We ran scalar-relativistic MP2 on a two-atom system of uncharged V and In in free space (lowest electronic state found, head-on collision, by centre-of-mass energy) (remark: not checked against measurements; less sure, as one determinant describes the pair poorly) and found that its distance of closest approach (at 10 eV) is 1.665 Å.
We ran ωB97M-V//ωB97X-D3(BJ) on the dissociation of gaseous GeHI2⁺ into GeHI and I⁺ (remark: not checked against measurements) and found that its dissociation energy at 0 K is 4.00 eV.
We ran DFT (r2SCAN) on the fcc Ir(111) / 7 atomic planes of Ta-terminated WC-type TaN(0001) / fcc Ir(111) junction (listed from the bottom up, matched at 16:13:16 surface cells, strained by up to 1.8%, each crystal's close-packed rows turned from the last one's by 14° then 14°, the two leads twinned) (remark: an idealized interface) and found that its net Bader charge per area of the lower Ir is -7.2 e/nm², its net Bader charge per area of the TaN is 14.3 e/nm² and its net Bader charge per area of the upper Ir is -7.2 e/nm².
When molecular H2 trapped interstitially in an amorphous In/Ga/Zn oxide, In:Ga:Zn = 2:1:2 (Fermi level at the conduction band minimum, against H2 gas) is calculated with DD-PBE0 (remark: a learned potential made the glass; not checked against measurements), the standard deviation over sites beside voids of the formation energy (charge 0, where H2 stays whole) is 0.11 eV.